{"compound": "LiNbOsSn", "space_group": "F-43m", "method": "HSE06", "a-axis length [Å]": 6.301, "calculated density [g/cm^3]": 10.86, "average nearest-neighbour interatomic distance [Å]": 2.728, "average distance d_avg from Os to the 8 nearest atoms [Å]": 2.728}